DFT results

We ran transition-state theory on r2SCAN+rVV10 on the reaction Hf(NMe2)4 → HfC8H24N4(H)* (in which the surface's O-H bond parts, with what it took from the surface in brackets; Hf(NMe2)4 = tetrakis(dimethylamido)hafnium) at a full inhibitor layer of butyl(dimethylamino)dimethylsilane (bound by SiMe2(nBu)(NMe2) + H* → SiC6H15* + C2H7N; 2.5 per nm²), less one molecule per cell, on a-HfO$_{2}$ with an OH site density of 6.7 sites/nm² (1.19 nm² cell, gas at 10 Pa) (remark: not checked against measurements; one patch of a glass that a learned potential made; with estimated vibrations) and found that its log10 of the pre-exponential factor for the reaction from the adsorbed state in s⁻¹ at 250 °C is 13.2 and its log10 of the rate constant from the adsorbed state in s⁻¹ at 250 °C is 11.7. We ran r2SCAN+rVV10 on the reaction MoOCl4 → MoOCl4* (with its Mo=O added across a bond of the surface's Si, which opens) on α-cristobalite SiO2(101) with 4.9 Cl per nm² (1.63 nm² cell) and found that its length of the Mo-O bond created by the reaction, measured in the product is 1.90 Å and its length of the O-Si bond created by the reaction, measured in the product is 1.62 Å. We ran r2SCAN+rVV10 on the reaction [C4H3S]* + HfCp(NMe2)3 → NMe2* + [C4H3S]Hf(C5H5)(NMe2)2* (HfCp(NMe2)3 = (cyclopentadienyl)tris(dimethylamido)hafnium) at a full inhibitor layer of thiophene (bound by thiophene → C4H3S* + ½ H2; 4.7 per nm²) on bare Cu(111) (1.48 nm² cell) (remark: not checked against measurements; a structure isn't fully relaxed; from a constrained structure, not a true saddle) and found that its apparent activation energy relative to the separated reactants is 3.39 eV and its E$_{TS}$ − E$_{IS}$, with the adsorbed state as initial state (IS) is 4.08 eV. When Mo(CO)6 adsorbed on a full inhibitor layer of butylphosphonic acid (bound by BuPO3H2 → PC4H10O3* + ½ H2; 5.6 per nm²), less one molecule per cell, on clean (100) surface of TiN (1.78 nm² cell) is calculated with transition-state theory on optB88-vdW//r2SCAN+rVV10 (remark: not checked against measurements; its electronic state is in doubt; with estimated vibrations), the Arrhenius E$_{a}$ for molecular desorption at 250 °C is 0.62 eV, the lg(k$_{des}$/s⁻¹), molecular desorption, T = 150 °C is 9.0, the lg(k$_{des}$/s⁻¹), molecular desorption, T = 250 °C is 10.5 and the lg(k$_{des}$/s⁻¹), molecular desorption, T = 350 °C is 11.4. When (cyclopentadienyl)tris(dimethylamido)hafnium adsorbed on a full inhibitor layer of butyl(dimethylamino)dimethylsilane (bound by SiMe2(nBu)(NMe2) → SiC8H20N* + ½ H2; 1.9 per nm²) on clean Ru(0001) surface (1.57 nm² cell) is calculated with optB88-vdW//r2SCAN+rVV10 (remark: not checked against measurements), the energy of molecular adsorption, with negative values meaning bound is -1.03 eV. When the reaction SiH2(NEt2)2 → SiH(NEt2)2* + H* (SiH2(NEt2)2 = bis(diethylamino)silane) at a full inhibitor layer of butanethiol (bound by BuSH → C4H9S* + ½ H2; 6.1 per nm²), less one molecule per cell, on clean W(110) surface (1.48 nm² cell, gas at 10 Pa) is calculated with transition-state theory on r2SCAN+rVV10 (remark: not checked against measurements; from a constrained structure, not a true saddle; the final products' energy is unknown; the inhibitors move aside, over an unknown barrier; the reference layer relaxed to a lower form; the top may be a constrained point on the way into the layer; with estimated vibrations), the lg(r$_{net}$ / s⁻¹) per site, competing pathways excluded, T = 150 °C is -34.1, the lg(r$_{net}$ / s⁻¹) per site, competing pathways excluded, T = 250 °C is -28.2 and the lg(r$_{net}$ / s⁻¹) per site, competing pathways excluded, T = 350 °C is -24.1.